{"formula": "clean (111) surface of copper", "case": "reaction RuO4 → RuO3* + O* at a full inhibitor layer of octylphosphonic acid (bound by OctPO3H2 → PC8H18O3* + ½ H2; 5.4 per nm²), 1.48 nm² cell", "xc": "r2SCAN+rVV10", "remark": "the inhibitors move aside, over an unknown barrier", "Bader charge of the reacting Cu atom at the transition state [e]": 0.45, "Bader charge of the reacting Ru atom at the transition state [e]": 1.75, "Bader charge of the reacting O atom at the transition state [e]": -1.11}
{"formula": "amorphous SiO2 with 4.1×10¹⁴ OH/cm²", "case": "reaction O-[C3H9Si]* + Si(OH)(OtBu)3 → O-Si(OtBu)3* + [C3H9Si]OH (Si(OH)(OtBu)3 = tris(tert-butoxy)(hydroxy)silane) at a full inhibitor layer of (dimethylamino)trimethylsilane (bound by SiMe3(NMe2) + H* → SiC3H9* + C2H7N; 2.8 per nm²), less one molecule per cell,, 1.45 nm² cell", "xc": "r2SCAN+rVV10", "remark": "not checked against measurements; a higher saddle may lie on the way; one patch of a glass that a learned potential made; the slab has a lower form", "transition-state energy (relative to the separated reactants) [eV]": 2.42, "activation barrier (from the adsorbed state) [eV]": 3.35}